Simulation summary

Task: estimate the r2SCAN+rVV10 result for hexagonal ThCl3 (space group P63/m) (non-spin-polarized).
Answer: formation enthalpy -2.36 eV per atom

Task: estimate the r²SCAN result for KNa2Cu3As2 (space group R-3m).
Answer: magnetic moment per atom 0.00 μB/atom